| crystal | symmetry | case | theory | electron affinity [eV] |
|---|---|---|---|---|
| (110) CdZn2O3 surface | I4/mmm, no. 139 | 9.0 Å thick | r²SCAN | 4.22 |